Computed values

We ran DFT (LDA) on the 8-formula-unit SrHfO3 perovskite supercell with 1 Zn substituted for Sr (zero stress, Pm, pseudocubic a ≤ b ≤ c) (remark: the same calculation in r2SCAN+rVV10 missed its lab check) and found that its soft-mode frequency along a is 94 cm-1, its soft-mode frequency along b is 186 cm-1, its soft-mode frequency along c is 189 cm-1, its soft-mode share of the ionic permittivity along a is 0.09, its soft-mode share of the ionic permittivity along b is 0.29 and its soft-mode share of the ionic permittivity along c is 0.18.